Relaxed structures from a DFT study of Co(EtCp)2 adsorbed on Si-terminated CoSi2(111) precovered with 4.7 I per nm²

They can include metastable forms and reference structures, such as a clean host or a free molecule. Learned potentials proposed many of the starting structures, and made any amorphous part.

A slab (C14Co49H18I7Si96, net moment 0.2 μB), relaxed in rev-vdW-DF2 with the first 72 atoms held:
184
Lattice="13.1029 0 0 -6.5515 11.3475 0 0 0 32.5" pbc="T T F"
Si 4.368 0 6
Si 10.919 0 6
Si 1.092 1.891 6
Si 7.643 1.891 6
Si -2.184 3.783 6
Si 4.368 3.783 6
Si 1.092 5.674 6
Si 7.643 5.674 6
Si -2.184 7.565 6
Si 4.368 7.565 6
Si -5.46 9.456 6
Si 1.092 9.456 6
Co 2.184 0 6.772
Co 8.735 0 6.772
Co -1.092 1.891 6.772
Co 5.46 1.891 6.772
Co 2.184 3.783 6.772
Co 8.735 3.783 6.772
Co -1.092 5.674 6.772
Co 5.459 5.674 6.772
Co -4.368 7.565 6.772
Co 2.184 7.565 6.772
Co -1.092 9.456 6.772
Co 5.459 9.456 6.772
Si 0 0 7.544
Si 6.551 0 7.544
Si 3.276 1.891 7.544
Si 9.827 1.891 7.544
Si 0 3.783 7.544
Si 6.551 3.783 7.544
Si -3.276 5.674 7.544
Si 3.276 5.674 7.544
Si 0 7.565 7.544
Si 6.551 7.565 7.544
Si -3.276 9.456 7.544
Si 3.276 9.456 7.544
Si 2.184 0 9.088
Si 8.735 0 9.088
Si -1.092 1.891 9.088
Si 5.46 1.891 9.088
Si 2.184 3.783 9.088
Si 8.735 3.783 9.088
Si -1.092 5.674 9.088
Si 5.459 5.674 9.088
Si -4.368 7.565 9.088
Si 2.184 7.565 9.088
Si -1.092 9.456 9.088
Si 5.459 9.456 9.088
Co 0 0 9.861
Co 6.551 0 9.861
Co 3.276 1.891 9.861
Co 9.827 1.891 9.861
Co 0 3.783 9.861
Co 6.551 3.783 9.861
Co -3.276 5.674 9.861
Co 3.276 5.674 9.861
Co 0 7.565 9.861
Co 6.551 7.565 9.861
Co -3.276 9.456 9.861
Co 3.276 9.456 9.861
Si 4.368 0 10.633
Si 10.919 0 10.633
Si 1.092 1.891 10.633
Si 7.643 1.891 10.633
Si -2.184 3.783 10.633
Si 4.368 3.783 10.633
Si 1.092 5.674 10.633
Si 7.643 5.674 10.633
Si -2.184 7.565 10.633
Si 4.368 7.565 10.633
Si -5.46 9.456 10.633
Si 1.092 9.456 10.633
Si -0.008 0.013 12.177
Si 6.535 0.009 12.169
Si 3.292 1.882 12.168
Si 9.811 1.897 12.179
Si 0.019 3.778 12.171
Si 6.543 3.768 12.177
Si -3.263 5.685 12.165
Si 3.288 5.661 12.179
Si 0.016 7.561 12.176
Si 6.557 7.58 12.165
Si -3.27 9.464 12.181
Si 3.264 9.47 12.171
Co -2.172 3.798 12.921
Co 7.649 5.68 12.888
Co 4.376 7.582 12.918
Co 4.37 0.004 13.005
Co 10.896 0.006 12.961
Co 1.117 1.895 12.957
Co 7.624 1.883 12.982
Co 4.369 3.761 12.984
Co 1.108 5.654 12.965
Co -2.166 7.561 12.953
Co 1.083 9.478 12.951
Co 7.634 9.469 12.953
Si 8.717 0.015 13.746
Si -1.09 1.902 13.67
Si 8.737 3.789 13.673
Si -1.068 5.674 13.721
Si 5.467 5.678 13.67
Si -4.363 7.572 13.686
Si 2.194 7.571 13.668
Si -1.097 9.447 13.722
Si 5.45 9.477 13.716
Si -4.373 11.337 13.723
Si 5.458 1.889 13.789
Si 2.207 3.775 13.753
Si 7.644 5.669 15.137
Si 10.86 0.022 15.239
Si 1.113 1.894 15.226
Si -2.191 3.826 15.193
Si 1.141 5.634 15.245
Si -2.195 7.499 15.236
Si 4.416 7.579 15.189
Si 7.591 9.409 15.238
Si 1.083 9.472 15.219
Si 7.645 1.938 15.277
Si 4.408 3.809 15.28
Si -2.195 11.332 15.289
Co -1.101 1.909 15.98
Co 8.746 3.806 15.984
Co 5.483 5.695 15.978
Co 8.718 7.531 16.018
Co 2.206 7.566 15.975
Co -1.052 5.655 16.092
Co -1.122 9.389 16.074
Co 5.423 9.483 16.084
Co -4.409 11.288 16.075
Co 8.7 0.009 16.151
Co 5.453 1.882 16.208
Co 2.211 3.763 16.167
Si 13.04 0.061 16.523
Si 0.088 7.543 16.526
Si -3.33 9.362 16.544
Si 3.252 1.847 16.605
Si -0.019 3.708 16.569
Si 3.225 9.403 16.558
Si -0.029 11.305 16.595
Si 9.869 1.997 16.656
Si 6.62 3.9 16.684
Si 9.758 5.659 16.657
Si 3.356 5.77 16.653
Si 6.581 7.491 16.682
I 9.248 0.437 18.747
I 2.25 0.451 18.745
I -1.388 5.722 18.746
I 5.61 9.131 18.715
I -0.759 9.768 18.738
I 5.834 2.477 18.822
I 2.378 4.499 18.777
H 8.997 6.133 19.54
H 6.628 4.987 20.123
C 8.213 6.565 20.157
H 9.266 3.694 20.352
C 6.961 5.964 20.47
H 10.718 2.701 20.557
C 8.276 7.83 20.822
H -3.991 8.527 20.784
C 9.913 3.213 21.102
H 4.154 7.083 21.09
H 4.531 4.595 21.155
C 6.23 6.847 21.332
H -1.945 4.931 21.541
C 7.052 8.009 21.536
H 9.318 2.445 21.62
C 4.837 6.645 21.843
C 10.498 4.23 22.077
C 4.449 5.186 22.079
Co 8.028 6.34 22.201
H 6.791 8.864 22.156
H 3.405 5.116 22.418
H -1.954 3.707 22.804
H 5.089 4.716 22.84
H 4.698 7.241 22.762
C 9.493 5.014 22.86
H 7.708 3.657 22.994
H -2.527 6.947 23.222
C 8.187 4.593 23.271
C -3.409 6.333 23.392
C 7.599 5.634 24.061
C 8.54 6.708 24.147
H 6.604 5.622 24.497
H 8.383 7.658 24.651

A slab (C14Co49H18I7Si96), relaxed in rev-vdW-DF2 with the first 72 atoms held:
184
Lattice="13.1029 0 0 -6.5515 11.3475 0 0 0 32.5" pbc="T T F"
Si 4.368 0 6
Si 10.919 0 6
Si 1.092 1.891 6
Si 7.643 1.891 6
Si -2.184 3.783 6
Si 4.368 3.783 6
Si 1.092 5.674 6
Si 7.643 5.674 6
Si -2.184 7.565 6
Si 4.368 7.565 6
Si -5.46 9.456 6
Si 1.092 9.456 6
Co 2.184 0 6.772
Co 8.735 0 6.772
Co -1.092 1.891 6.772
Co 5.46 1.891 6.772
Co 2.184 3.783 6.772
Co 8.735 3.783 6.772
Co -1.092 5.674 6.772
Co 5.459 5.674 6.772
Co -4.368 7.565 6.772
Co 2.184 7.565 6.772
Co -1.092 9.456 6.772
Co 5.459 9.456 6.772
Si 0 0 7.544
Si 6.551 0 7.544
Si 3.276 1.891 7.544
Si 9.827 1.891 7.544
Si 0 3.783 7.544
Si 6.551 3.783 7.544
Si -3.276 5.674 7.544
Si 3.276 5.674 7.544
Si 0 7.565 7.544
Si 6.551 7.565 7.544
Si -3.276 9.456 7.544
Si 3.276 9.456 7.544
Si 2.184 0 9.088
Si 8.735 0 9.088
Si -1.092 1.891 9.088
Si 5.46 1.891 9.088
Si 2.184 3.783 9.088
Si 8.735 3.783 9.088
Si -1.092 5.674 9.088
Si 5.459 5.674 9.088
Si -4.368 7.565 9.088
Si 2.184 7.565 9.088
Si -1.092 9.456 9.088
Si 5.459 9.456 9.088
Co 0 0 9.861
Co 6.551 0 9.861
Co 3.276 1.891 9.861
Co 9.827 1.891 9.861
Co 0 3.783 9.861
Co 6.551 3.783 9.861
Co -3.276 5.674 9.861
Co 3.276 5.674 9.861
Co 0 7.565 9.861
Co 6.551 7.565 9.861
Co -3.276 9.456 9.861
Co 3.276 9.456 9.861
Si 4.368 0 10.633
Si 10.919 0 10.633
Si 1.092 1.891 10.633
Si 7.643 1.891 10.633
Si -2.184 3.783 10.633
Si 4.368 3.783 10.633
Si 1.092 5.674 10.633
Si 7.643 5.674 10.633
Si -2.184 7.565 10.633
Si 4.368 7.565 10.633
Si -5.46 9.456 10.633
Si 1.092 9.456 10.633
Si 6.535 0.008 12.168
Si 13.094 0.013 12.176
Si 3.291 1.881 12.167
Si 9.813 1.898 12.179
Si 0.018 3.779 12.17
Si 6.543 3.767 12.178
Si -3.264 5.685 12.165
Si 3.286 5.663 12.179
Si 0.016 7.562 12.177
Si 6.555 7.582 12.165
Si -3.273 9.46 12.18
Si 3.265 9.47 12.17
Co -2.172 3.801 12.924
Co 7.648 5.682 12.885
Co 4.377 7.583 12.92
Co 4.367 0 12.999
Co 10.896 0.005 12.964
Co 1.117 1.897 12.955
Co 7.626 1.881 12.98
Co 4.367 3.761 12.981
Co 1.105 5.655 12.969
Co -2.166 7.558 12.957
Co 1.085 9.48 12.953
Co 7.631 9.469 12.954
Si 8.719 0.016 13.75
Si -1.091 1.904 13.666
Si 8.736 3.79 13.669
Si -1.069 5.675 13.729
Si 5.465 5.678 13.669
Si -4.364 7.572 13.686
Si 2.194 7.572 13.665
Si -1.097 9.446 13.717
Si 5.449 9.478 13.722
Si -4.374 11.338 13.721
Si 5.457 1.886 13.781
Si 2.206 3.776 13.752
Si 7.64 5.671 15.134
Si 10.861 0.023 15.244
Si 1.111 1.894 15.222
Si -2.192 3.831 15.195
Si -2.197 7.495 15.241
Si 4.413 7.581 15.191
Si 7.59 9.414 15.237
Si 1.085 9.471 15.22
Si 7.647 1.936 15.274
Si 4.407 3.808 15.275
Si 1.139 5.634 15.25
Si -2.198 11.326 15.282
Co -1.101 1.913 15.972
Co 8.741 3.809 15.977
Co 5.48 5.693 15.978
Co 8.713 7.532 16.019
Co 2.207 7.567 15.971
Co -1.054 5.658 16.117
Co -1.123 9.389 16.064
Co 5.424 9.486 16.098
Co -4.412 11.289 16.075
Co 8.707 0.012 16.167
Co 5.45 1.868 16.188
Co 2.212 3.765 16.168
Si 13.038 0.067 16.528
Si 0.09 7.544 16.528
Si -3.331 9.363 16.539
Si 3.249 1.849 16.592
Si -0.016 3.708 16.57
Si 3.222 9.402 16.567
Si -0.023 11.297 16.586
Si 9.87 2.005 16.65
Si 6.614 3.891 16.671
Si 9.75 5.66 16.665
Si 3.355 5.771 16.652
Si 6.57 7.501 16.665
I 2.256 0.473 18.739
I 5.601 9.131 18.741
I -0.725 9.72 18.733
I 9.28 0.52 18.783
I 5.794 2.406 18.781
I 2.388 4.523 18.792
I -1.476 5.571 18.77
H 7.843 6.008 18.917
H -4.293 8.919 19.849
H 5.547 5.016 19.936
C 7.384 6.301 19.862
H -3.228 7.539 19.987
H 9.334 3.61 20.169
C 6.177 5.769 20.406
C -3.981 8.118 20.547
C 7.921 7.266 20.782
C 9.031 3.86 21.185
H 7.167 2.648 21.459
H -2.493 9.346 21.526
Co 7.764 5.392 21.649
C 5.974 6.367 21.686
H -2.55 5.394 21.803
C -3.369 8.741 21.797
C 7.883 3.358 21.868
C 7.044 7.29 21.918
C 9.67 4.807 22.049
H -4.082 9.406 22.31
H 5.153 6.15 22.366
H -3.042 7.972 22.515
H 7.185 7.889 22.814
C 7.794 3.989 23.155
C 8.913 4.883 23.261
H 5.804 3.45 23.676
H 9.125 5.543 24.098
C 6.744 3.711 24.188
H 7.045 2.801 24.739
H 6.208 5.771 24.667
C 6.508 4.847 25.183
H 7.414 5.067 25.766
H 5.714 4.581 25.893

A slab (C14Co49H18I7Si96), relaxed in rev-vdW-DF2 with the first 72 atoms held:
184
Lattice="13.1029 0 0 -6.5515 11.3475 0 0 0 32.5" pbc="T T F"
Si 4.368 0 6
Si 10.919 0 6
Si 1.092 1.891 6
Si 7.643 1.891 6
Si -2.184 3.783 6
Si 4.368 3.783 6
Si 1.092 5.674 6
Si 7.643 5.674 6
Si -2.184 7.565 6
Si 4.368 7.565 6
Si -5.46 9.456 6
Si 1.092 9.456 6
Co 2.184 0 6.772
Co 8.735 0 6.772
Co -1.092 1.891 6.772
Co 5.46 1.891 6.772
Co 2.184 3.783 6.772
Co 8.735 3.783 6.772
Co -1.092 5.674 6.772
Co 5.459 5.674 6.772
Co -4.368 7.565 6.772
Co 2.184 7.565 6.772
Co -1.092 9.456 6.772
Co 5.459 9.456 6.772
Si 0 0 7.544
Si 6.551 0 7.544
Si 3.276 1.891 7.544
Si 9.827 1.891 7.544
Si 0 3.783 7.544
Si 6.551 3.783 7.544
Si -3.276 5.674 7.544
Si 3.276 5.674 7.544
Si 0 7.565 7.544
Si 6.551 7.565 7.544
Si -3.276 9.456 7.544
Si 3.276 9.456 7.544
Si 2.184 0 9.088
Si 8.735 0 9.088
Si -1.092 1.891 9.088
Si 5.46 1.891 9.088
Si 2.184 3.783 9.088
Si 8.735 3.783 9.088
Si -1.092 5.674 9.088
Si 5.459 5.674 9.088
Si -4.368 7.565 9.088
Si 2.184 7.565 9.088
Si -1.092 9.456 9.088
Si 5.459 9.456 9.088
Co 0 0 9.861
Co 6.551 0 9.861
Co 3.276 1.891 9.861
Co 9.827 1.891 9.861
Co 0 3.783 9.861
Co 6.551 3.783 9.861
Co -3.276 5.674 9.861
Co 3.276 5.674 9.861
Co 0 7.565 9.861
Co 6.551 7.565 9.861
Co -3.276 9.456 9.861
Co 3.276 9.456 9.861
Si 4.368 0 10.633
Si 10.919 0 10.633
Si 1.092 1.891 10.633
Si 7.643 1.891 10.633
Si -2.184 3.783 10.633
Si 4.368 3.783 10.633
Si 1.092 5.674 10.633
Si 7.643 5.674 10.633
Si -2.184 7.565 10.633
Si 4.368 7.565 10.633
Si -5.46 9.456 10.633
Si 1.092 9.456 10.633
Si 6.534 0.008 12.168
Si 13.093 0.014 12.177
Si 3.29 1.881 12.168
Si 9.813 1.896 12.179
Si 0.018 3.78 12.17
Si 6.542 3.766 12.178
Si -3.263 5.684 12.165
Si 3.287 5.664 12.179
Si 0.016 7.562 12.177
Si 6.555 7.581 12.165
Si -3.273 9.462 12.18
Si 3.263 9.471 12.17
Co -2.172 3.799 12.921
Co 7.648 5.68 12.885
Co 4.376 7.585 12.921
Co 4.367 0.001 13.001
Co 10.896 0.004 12.967
Co 1.116 1.897 12.957
Co 7.625 1.881 12.981
Co 4.366 3.761 12.981
Co 1.107 5.656 12.967
Co -2.167 7.56 12.953
Co 1.083 9.48 12.954
Co 7.63 9.47 12.954
Si 8.718 0.015 13.75
Si -1.091 1.904 13.669
Si 8.737 3.789 13.67
Si -1.069 5.675 13.723
Si 5.465 5.678 13.666
Si -4.363 7.572 13.682
Si 2.194 7.572 13.668
Si -1.098 9.445 13.72
Si 5.449 9.478 13.725
Si -4.374 11.338 13.721
Si 5.456 1.886 13.782
Si 2.205 3.776 13.752
Si 7.644 5.669 15.133
Si 10.861 0.022 15.248
Si 1.111 1.895 15.226
Si -2.193 3.831 15.193
Si 1.14 5.635 15.248
Si -2.197 7.495 15.236
Si 4.413 7.581 15.191
Si 7.591 9.413 15.237
Si 1.084 9.474 15.222
Si 7.647 1.936 15.274
Si 4.402 3.807 15.275
Si -2.196 11.327 15.284
Co -1.101 1.913 15.978
Co 8.743 3.809 15.981
Co 5.48 5.692 15.973
Co 8.715 7.53 16.011
Co 2.207 7.569 15.975
Co -1.052 5.657 16.099
Co -1.124 9.386 16.071
Co 5.426 9.483 16.107
Co -4.411 11.287 16.072
Co 8.703 0.015 16.163
Co 5.447 1.872 16.192
Co 2.211 3.766 16.171
Si 13.039 0.067 16.528
Si 0.088 7.543 16.528
Si -3.331 9.361 16.541
Si 3.247 1.847 16.599
Si -0.019 3.712 16.571
Si 3.222 9.405 16.565
Si -0.027 11.3 16.596
Si 9.87 2.003 16.651
Si 6.611 3.888 16.657
Si 9.751 5.662 16.678
Si 3.355 5.77 16.652
Si 6.577 7.495 16.654
I 2.253 0.453 18.738
I -1.455 5.705 18.741
I -0.748 9.763 18.732
I 9.269 0.483 18.783
I 5.799 2.461 18.786
I 2.366 4.522 18.797
I 5.636 9.098 18.752
H 7.167 5.702 18.92
C 7.885 5.732 19.741
H 8.567 3.603 19.867
C 8.622 4.62 20.254
H 7.807 7.877 20.384
C 8.21 6.877 20.53
H 4.832 4.653 20.835
H 4.65 7.361 21.01
H 10.332 2.397 21.057
C 9.404 5.065 21.372
C 9.135 6.467 21.537
C 5.434 4.816 21.728
Co 7.399 5.403 21.705
H -1.716 4.519 21.827
H 6.405 2.816 22.043
C 10.183 2.749 22.088
C 4.799 7.309 22.101
C 10.372 4.261 22.184
H 6.438 8.746 22.217
H -3.544 7.102 22.313
H 4.82 9.469 22.3
H 9.172 2.447 22.403
C 6.266 3.845 22.367
C 5.564 6.064 22.425
H 3.786 7.194 22.53
C 5.422 8.606 22.614
H 10.91 2.227 22.724
H 10.329 4.598 23.233
C 6.933 4.489 23.458
C 6.503 5.854 23.49
H 5.481 8.621 23.713
H 7.663 4.032 24.122
H 6.855 6.613 24.185

A slab (C14Co49H18I7Si96), relaxed in rev-vdW-DF2 with the first 72 atoms held:
184
Lattice="13.1029 0 0 -6.5515 11.3475 0 0 0 32.5" pbc="T T F"
Si 4.368 0 6
Si 10.919 0 6
Si 1.092 1.891 6
Si 7.643 1.891 6
Si -2.184 3.783 6
Si 4.368 3.783 6
Si 1.092 5.674 6
Si 7.643 5.674 6
Si -2.184 7.565 6
Si 4.368 7.565 6
Si -5.46 9.456 6
Si 1.092 9.456 6
Co 2.184 0 6.772
Co 8.735 0 6.772
Co -1.092 1.891 6.772
Co 5.46 1.891 6.772
Co 2.184 3.783 6.772
Co 8.735 3.783 6.772
Co -1.092 5.674 6.772
Co 5.459 5.674 6.772
Co -4.368 7.565 6.772
Co 2.184 7.565 6.772
Co -1.092 9.456 6.772
Co 5.459 9.456 6.772
Si 0 0 7.544
Si 6.551 0 7.544
Si 3.276 1.891 7.544
Si 9.827 1.891 7.544
Si 0 3.783 7.544
Si 6.551 3.783 7.544
Si -3.276 5.674 7.544
Si 3.276 5.674 7.544
Si 0 7.565 7.544
Si 6.551 7.565 7.544
Si -3.276 9.456 7.544
Si 3.276 9.456 7.544
Si 2.184 0 9.088
Si 8.735 0 9.088
Si -1.092 1.891 9.088
Si 5.46 1.891 9.088
Si 2.184 3.783 9.088
Si 8.735 3.783 9.088
Si -1.092 5.674 9.088
Si 5.459 5.674 9.088
Si -4.368 7.565 9.088
Si 2.184 7.565 9.088
Si -1.092 9.456 9.088
Si 5.459 9.456 9.088
Co 0 0 9.861
Co 6.551 0 9.861
Co 3.276 1.891 9.861
Co 9.827 1.891 9.861
Co 0 3.783 9.861
Co 6.551 3.783 9.861
Co -3.276 5.674 9.861
Co 3.276 5.674 9.861
Co 0 7.565 9.861
Co 6.551 7.565 9.861
Co -3.276 9.456 9.861
Co 3.276 9.456 9.861
Si 4.368 0 10.633
Si 10.919 0 10.633
Si 1.092 1.891 10.633
Si 7.643 1.891 10.633
Si -2.184 3.783 10.633
Si 4.368 3.783 10.633
Si 1.092 5.674 10.633
Si 7.643 5.674 10.633
Si -2.184 7.565 10.633
Si 4.368 7.565 10.633
Si -5.46 9.456 10.633
Si 1.092 9.456 10.633
Si -0.009 0.014 12.177
Si 6.535 0.009 12.168
Si 3.291 1.881 12.168
Si 9.813 1.896 12.179
Si 0.019 3.78 12.17
Si 6.542 3.767 12.178
Si -3.262 5.685 12.165
Si 3.288 5.664 12.178
Si 0.017 7.563 12.177
Si 6.556 7.581 12.165
Si -3.273 9.463 12.18
Si 3.264 9.471 12.17
Co -2.171 3.799 12.921
Co 7.649 5.68 12.886
Co 4.377 7.585 12.921
Co 4.368 0.001 13.001
Co 10.897 0.004 12.968
Co 1.116 1.897 12.957
Co 7.625 1.881 12.982
Co 4.367 3.761 12.981
Co 1.109 5.656 12.966
Co -2.166 7.561 12.952
Co 1.084 9.48 12.954
Co 7.63 9.47 12.954
Si 8.718 0.016 13.75
Si -1.091 1.904 13.669
Si 8.738 3.789 13.671
Si -1.068 5.675 13.721
Si 5.466 5.678 13.666
Si -4.363 7.573 13.682
Si 2.194 7.572 13.668
Si -1.097 9.446 13.721
Si 5.45 9.478 13.725
Si -4.374 11.339 13.721
Si 5.457 1.886 13.783
Si 2.206 3.776 13.752
Si 7.646 5.669 15.133
Si 10.862 0.022 15.248
Si 1.112 1.895 15.226
Si -2.192 3.831 15.193
Si 1.142 5.636 15.247
Si -2.196 7.496 15.235
Si 4.414 7.582 15.192
Si 7.592 9.413 15.238
Si 1.085 9.475 15.223
Si 7.647 1.937 15.275
Si 4.403 3.808 15.275
Si -2.195 11.328 15.285
Co -1.1 1.913 15.978
Co 8.745 3.809 15.982
Co 5.482 5.693 15.972
Co 8.717 7.531 16.011
Co 2.208 7.569 15.976
Co -1.05 5.657 16.094
Co -1.122 9.387 16.072
Co 5.427 9.483 16.109
Co -4.41 11.287 16.072
Co 8.704 0.016 16.163
Co 5.448 1.874 16.193
Co 2.212 3.766 16.171
Si 13.041 0.067 16.529
Si 0.089 7.543 16.526
Si -3.33 9.361 16.541
Si 3.248 1.847 16.6
Si -0.018 3.712 16.57
Si 3.223 9.406 16.566
Si -0.027 11.302 16.597
Si 9.871 2.003 16.652
Si 6.612 3.888 16.657
Si 9.754 5.663 16.677
Si 3.357 5.77 16.652
Si 6.579 7.494 16.654
I 2.251 0.453 18.738
I -1.435 5.714 18.735
I -0.748 9.769 18.732
I 9.27 0.481 18.782
I 5.8 2.47 18.79
I 2.373 4.522 18.796
I 5.64 9.091 18.755
H 7.192 5.691 18.911
C 7.917 5.723 19.724
H 8.583 3.59 19.867
C 8.649 4.61 20.243
H 7.865 7.875 20.345
C 8.26 6.874 20.498
H 4.843 4.773 20.857
H 10.377 2.393 21.034
H 4.728 7.47 21.102
C 9.446 5.06 21.348
C 9.191 6.466 21.502
C 5.465 4.897 21.743
Co 7.447 5.419 21.697
H -1.674 4.515 21.805
H 6.373 2.859 21.997
C 10.224 2.745 22.064
C 10.414 4.256 22.161
C 4.926 7.404 22.184
H 6.627 8.77 22.225
C 6.275 3.885 22.345
H -3.475 7.106 22.266
H 9.212 2.443 22.376
H 5.048 9.559 22.396
C 5.651 6.124 22.463
H 10.95 2.222 22.703
H 3.931 7.33 22.661
C 5.628 8.669 22.674
H 10.37 4.593 23.211
C 6.982 4.481 23.438
C 6.6 5.859 23.508
H 5.745 8.672 23.768
H 7.708 3.985 24.079
H 6.99 6.59 24.212

A slab (C14Co49H18I7Si96), relaxed in rev-vdW-DF2 with the first 72 atoms held:
184
Lattice="13.1029 0 0 -6.5515 11.3475 0 0 0 32.5" pbc="T T F"
Si 4.368 0 6
Si 10.919 0 6
Si 1.092 1.891 6
Si 7.643 1.891 6
Si -2.184 3.783 6
Si 4.368 3.783 6
Si 1.092 5.674 6
Si 7.643 5.674 6
Si -2.184 7.565 6
Si 4.368 7.565 6
Si -5.46 9.456 6
Si 1.092 9.456 6
Co 2.184 0 6.772
Co 8.735 0 6.772
Co -1.092 1.891 6.772
Co 5.46 1.891 6.772
Co 2.184 3.783 6.772
Co 8.735 3.783 6.772
Co -1.092 5.674 6.772
Co 5.459 5.674 6.772
Co -4.368 7.565 6.772
Co 2.184 7.565 6.772
Co -1.092 9.456 6.772
Co 5.459 9.456 6.772
Si 0 0 7.544
Si 6.551 0 7.544
Si 3.276 1.891 7.544
Si 9.827 1.891 7.544
Si 0 3.783 7.544
Si 6.551 3.783 7.544
Si -3.276 5.674 7.544
Si 3.276 5.674 7.544
Si 0 7.565 7.544
Si 6.551 7.565 7.544
Si -3.276 9.456 7.544
Si 3.276 9.456 7.544
Si 2.184 0 9.088
Si 8.735 0 9.088
Si -1.092 1.891 9.088
Si 5.46 1.891 9.088
Si 2.184 3.783 9.088
Si 8.735 3.783 9.088
Si -1.092 5.674 9.088
Si 5.459 5.674 9.088
Si -4.368 7.565 9.088
Si 2.184 7.565 9.088
Si -1.092 9.456 9.088
Si 5.459 9.456 9.088
Co 0 0 9.861
Co 6.551 0 9.861
Co 3.276 1.891 9.861
Co 9.827 1.891 9.861
Co 0 3.783 9.861
Co 6.551 3.783 9.861
Co -3.276 5.674 9.861
Co 3.276 5.674 9.861
Co 0 7.565 9.861
Co 6.551 7.565 9.861
Co -3.276 9.456 9.861
Co 3.276 9.456 9.861
Si 4.368 0 10.633
Si 10.919 0 10.633
Si 1.092 1.891 10.633
Si 7.643 1.891 10.633
Si -2.184 3.783 10.633
Si 4.368 3.783 10.633
Si 1.092 5.674 10.633
Si 7.643 5.674 10.633
Si -2.184 7.565 10.633
Si 4.368 7.565 10.633
Si -5.46 9.456 10.633
Si 1.092 9.456 10.633
Si -0.006 0.014 12.177
Si 6.541 0.017 12.18
Si 3.245 1.9 12.175
Si 9.796 1.886 12.176
Si -0.01 3.769 12.183
Si 6.545 3.773 12.178
Si 3.288 5.665 12.175
Si 9.833 5.659 12.172
Si 0.03 7.568 12.169
Si 6.581 7.568 12.178
Si -3.268 9.475 12.171
Si 3.29 9.471 12.174
Co 1.112 5.662 12.935
Co 7.66 5.658 12.943
Co -2.173 7.567 12.887
Co 4.385 7.568 12.898
Co -5.441 9.479 12.942
Co 1.113 9.475 12.936
Co 4.344 0.028 12.964
Co 10.912 0.019 12.963
Co 1.071 1.889 13.01
Co 7.621 1.895 13.011
Co 4.363 3.769 12.963
Co 10.897 3.761 12.962
Si -1.079 5.674 13.643
Si -1.078 9.461 13.639
Si 8.732 0.003 13.745
Si 2.179 3.783 13.738
Si 5.472 5.677 13.677
Si -4.347 7.568 13.682
Si 2.201 7.568 13.686
Si 5.473 9.46 13.678
Si 2.168 0.009 13.768
Si 5.438 1.889 13.761
Si 11.988 1.897 13.76
Si 8.719 3.777 13.763
Si 4.37 3.813 15.244
Si 10.881 3.831 15.241
Si 1.102 5.7 15.238
Si 7.687 5.707 15.236
Si -2.135 7.561 15.16
Si 4.401 7.566 15.174
Si -5.412 9.42 15.232
Si 1.108 9.428 15.24
Si -2.222 11.294 15.244
Si 4.373 11.309 15.245
Si 1.032 1.887 15.302
Si 7.584 1.883 15.303
Co -1.085 5.694 15.924
Co -1.082 9.433 15.915
Co 5.484 5.693 15.985
Co -4.327 7.562 15.992
Co 2.194 7.565 15.997
Co 5.491 9.434 15.985
Co 11.97 1.933 16.148
Co 2.199 3.785 16.082
Co 2.209 11.333 16.097
Co 5.417 1.846 16.153
Co 8.702 3.776 16.161
Co -4.4 11.345 16.173
Si 3.245 1.892 16.497
Si 9.801 1.886 16.495
Si -0.052 3.881 16.612
Si 6.501 3.85 16.625
Si 3.327 5.749 16.615
Si 3.345 9.369 16.645
Si -0.052 11.248 16.615
Si 6.501 11.277 16.636
Si -3.195 5.773 16.681
Si 6.576 7.569 16.653
Si -3.189 9.351 16.676
Si -0.003 7.565 16.778
I 1.756 3.937 18.743
I 1.685 11.219 18.737
I 12.062 1.208 18.775
I 5.494 2.585 18.784
I 9.229 4.168 18.773
I -3.917 10.872 18.784
H 5.412 6.027 19.109
H 8.189 7.817 19.291
H 3.037 7.325 19.361
I -0.33 7.593 19.372
C 5.265 7.009 19.557
C 4.009 7.684 19.699
H 7.85 6.361 20.198
C 7.742 7.457 20.239
C 6.289 7.797 20.192
C 4.248 8.89 20.428
C 5.644 8.961 20.729
H 3.489 9.613 20.72
H 1.84 5.78 21.133
H -3.517 7.767 21.324
H 6.132 9.753 21.292
C -4.58 8.033 21.416
H -4.64 9.131 21.444
Co 4.815 7.272 21.527
H 4.358 4.522 21.562
C 4.436 5.395 22.21
C 1.914 6.09 22.187
H 1.391 7.056 22.257
H 8.151 7.646 22.379
C 3.349 6.269 22.562
H 6.636 5.488 22.66
H 0.168 4.932 22.762
C 5.641 5.908 22.785
H 1.705 4.062 22.975
C 1.218 5.044 23.069
C 3.902 7.325 23.359
C 5.311 7.109 23.493
H 3.344 8.172 23.751
H 6.012 7.759 24.01
H 1.24 5.335 24.13
